Calculated properties

We ran a collision-limit estimate on ωB97M-V//PBE0-D3(BJ) with Lindemann falloff on the gas-phase reaction CHCCHCCO → CHCCHC + CO (remark: not checked against measurements; a species has a lower, rearranged form; the products need a change of spin) and found that its decadic logarithm of the maximum rate coefficient in s⁻¹ at 300 °C in 100 Pa of N2 is -16.0. We ran HSE06 on a nearest-neighbor Zn_Ga–Mg_Ga pair in GaP (gallium monophosphide) (charge -1, spin 1/2, about Cs symmetry, nucleus: Ga with 4 P at 2.32 to 2.37 Å, 2.32 Å from the atom with the most spin, mean of 2 alike) (remark: probably depends on the cell's size) and found that its local spin population from Voronoi analysis is -0.001 electrons, its s-projected spin magnetization within the atom's PAW sphere is -0.003 electrons, its site-projected net spin of p character (PAW sphere) is -0.006 electrons and its Nd↑ − Nd↓ in the atom's PAW sphere is 0.008 electrons. We ran r2SCAN on B on Si's site next to interstitial Fe in diamond cubic Si [Fd-3m] (charge +1, Cs but nearly C3v symmetry, atom: the defect's B, with 4 Si and 1 Fe as neighbours) and found that its largest eigenvalue of the on-site force-constant matrix (all other atoms held fixed) is 13.6 eV/Å², its middle eigenvalue of the on-site force-constant matrix with all other atoms held fixed is 9.83 eV/Å² and its minimum principal value of the onsite force-constant tensor Φii (all other atoms clamped) is 8.73 eV/Å². When the reaction Ga(C2H5)2* → GaC2H5* + H* + C2H4(g) (β-hydride elimination; the group's β H atom goes to a surface In atom that is bonded to its site) at two bonded surface atoms (In-H and P-Ga(C2H5)2) on otherwise clean InP(110) (1.47 nm² cell) is calculated with ωB97M-V//r²SCAN+rVV10 (remark: not checked against measurements), the reaction energy with products at infinite separation is 2.02 eV, the pre-desorption reaction energy (to adsorbed products) is 1.66 eV and the desorption energy of the gaseous product is 0.36 eV. When Sc on Sn's site in Zn2SnO4 [P4122] is calculated with HSE06 (remark: less sure for a partly filled d or f shell; the host's gap may be too narrow; not checked against measurements), the (+1/−1) defect level above the top of the valence band is 0.91 eV and the (+1/−1) defect level below the bottom of the conduction band is 2.41 eV. When a nearest-neighbor Sn_Hf–Nb_Hf pair in monoclinic hafnium(IV) oxide (lowest-energy structure taken separately for each charge) is calculated with HSE06 (remark: the supercell may bias an open shell's anisotropy; not checked against measurements), the algebraically smallest eigenvalue of Pij, the elastic dipole tensor, in the 0 charge state (positive if the crystal expands) is -4.1 eV, the median of the three elastic dipole tensor eigenvalues for the defect with charge 0 (positive when the crystal tends to expand) is -3.0 eV and the maximum eigenvalue of the elastic dipole tensor Pij for q = 0 (positive = expansive) is -0.1 eV. We ran r²SCAN ΔSCF on HSE06 geometries on an O atom (bonded to 1 C at 1.47 Å and 1 Si at 1.65 Å with an angle of 111°; 2.1 Å from the defect's centre; 0.5 Å into the amorphous SiO2 from the interface) at an O vacancy (charge +2; 0.6 Å into the amorphous SiO2 from the interface) in a stack of SiO2 layer on the 4H-SiC(11-20) surface (remark: atoms' shifts narrowly missed their lab check; one small model of the interface) and found that its O 1s core-level shift with respect to the mean binding energy in the interior of a-SiO2 without the defect is 1.10 eV. We ran DD-r²SCAN on a nearest-neighbor Hf_Al–F_O pair in theta-aluminum(III) oxide (lowest-energy structure taken separately for each charge) (remark: not checked against measurements) and found that its (−1/−2) defect level above the top of the valence band is 7.46 eV, its pressure dependence of the (-1/-2) level above EV, d(ET − EV)/dP is 12 meV/GPa and its shift per unit pressure of the (-1/-2) trap depth measured from the conduction band edge, EC − ET is 33 meV/GPa.